Within DFT-r2SCAN, TiTa2W3 in P4/mmm is found to have a Ta quadrupolar coupling constant CQ (absolute value) of 78.0 MHz and a highest zero-field quadrupole resonance frequency of the Ta nuclei of 16.7 MHz. Bi2 Hf6 Ru1 in P6̄2m was studied in DFT-r2SCAN, where its Bi quadrupolar coupling constant CQ (absolute value) equals 60.6 MHz and its highest zero-field quadrupole resonance frequency of the Bi nuclei equals 10.1 MHz. Within DFT-r2SCAN, Ga1 La2 Rh4 Sb3 in P4̄m2 is found to have a Ga quadrupolar coupling constant CQ (absolute value) of 18.3 MHz and a highest zero-field quadrupole resonance frequency of the Ga nuclei of 9.15 MHz. Within r²SCAN+U, Cr1 In1 O6 Ta1 in P4₂nm is found to have a Cr quadrupolar coupling constant CQ (absolute value) of 29.0 MHz, a highest zero-field quadrupole resonance frequency of the Cr nuclei of 15.2 MHz, a zz component of the Ta electric-field-gradient tensor in its principal axis system of 15.7 ×10²¹ V/m², a ηQ(Ta) of 0.46, a Ta quadrupolar coupling constant CQ (absolute value) of 1204 MHz and a highest zero-field quadrupole resonance frequency of the Ta nuclei of 252 MHz. Within r²SCAN+rVV10, As1 Bi2 Y3 in I4/mmm is found to have an As quadrupolar coupling constant CQ (absolute value) of 36.7 MHz and a highest zero-field quadrupole resonance frequency of the As nuclei of 18.4 MHz. CsMnCl₃·2H₂O in Pcca was studied in r²SCAN+U, where its Mn quadrupolar coupling constant CQ (absolute value) equals 13.1 MHz, its highest zero-field quadrupole resonance frequency of the Mn nuclei equals 3.88 MHz, its zz component of the O electric-field-gradient tensor in its principal axis system equals -14.0 ×10²¹ V/m², its ηQ(O) equals 0.73, its O quadrupolar coupling constant CQ (absolute value) equals 8.69 MHz and its highest zero-field quadrupole resonance frequency of the O nuclei equals 2.40 MHz. Within r²SCAN+U, Au1 Ni1 O2 in R3̄m is found to have an O quadrupolar coupling constant CQ (absolute value) of 3.83 MHz and a highest zero-field quadrupole resonance frequency of the O nuclei of 1.15 MHz. Au4 Mg1 Si3 Sr2 in P4̄m2 was studied in DFT-r2SCAN, where its Mg quadrupolar coupling constant CQ (absolute value) equals 2.26 MHz and its highest zero-field quadrupole resonance frequency of the Mg nuclei equals 0.679 MHz. Within r²SCAN+rVV10, Sr3AsN in P21/m is found to have a N quadrupolar coupling constant CQ (absolute value) of 1.03 MHz and a highest zero-field quadrupole resonance frequency of the N nuclei of 0.972 MHz. Within DFT-r2SCAN, Ba2Mg3Cd in P63/mmc is found to have a Mg quadrupolar coupling constant CQ (absolute value) of 0.288 MHz, a highest zero-field quadrupole resonance frequency of the Mg nuclei of 0.083 MHz, a zz component of the Cd electric-field-gradient tensor in its principal axis system of -1.99 ×10²¹ V/m² and a ηQ(Cd) of 0.00. Within r²SCAN+U, As1 Cr2 O6 Tc1 in P1 is found to have an As quadrupolar coupling constant CQ (absolute value) of 129 MHz and a highest zero-field quadrupole resonance frequency of the As nuclei of 64.7 MHz. Within r²SCAN+rVV10, Hf1 Se6 Zr2 in P3̄1m is found to have a Zr quadrupolar coupling constant CQ (absolute value) of 8.85 MHz, a highest zero-field quadrupole resonance frequency of the Zr nuclei of 2.65 MHz, a zz component of the Se electric-field-gradient tensor in its principal axis system of 0.40 ×10²¹ V/m² and a ηQ(Se) of 0.65. Within DFT-r2SCAN, Ga1 Ge5 Ni1 Y2 in Amm2 is found to have a Ga quadrupolar coupling constant CQ (absolute value) of 42.8 MHz and a highest zero-field quadrupole resonance frequency of the Ga nuclei of 22.9 MHz. O3 Sr1 Ti1 in P4mm was studied in DFT-r2SCAN, where its Ti quadrupolar coupling constant CQ (absolute value) equals 1.67 MHz and its highest zero-field quadrupole resonance frequency of the Ti nuclei equals 0.358 MHz. Ga1 Ge1 Ru2 in P4/mmm was studied in DFT-r2SCAN, where its Ga quadrupolar coupling constant CQ (absolute value) equals 3.96 MHz, its highest zero-field quadrupole resonance frequency of the Ga nuclei equals 1.98 MHz, its zz component of the Ge electric-field-gradient tensor in its principal axis system equals -0.90 ×10²¹ V/m², its ηQ(Ge) equals 0.00, its Ge quadrupolar coupling constant CQ (absolute value) equals 4.28 MHz and its highest zero-field quadrupole resonance frequency of the Ge nuclei equals 0.713 MHz. Bi1 Hg1 K1 S3 in P2₁/m was studied in r²SCAN+rVV10, where its Bi quadrupolar coupling constant CQ (absolute value) equals 303 MHz and its highest zero-field quadrupole resonance frequency of the Bi nuclei equals 50.5 MHz.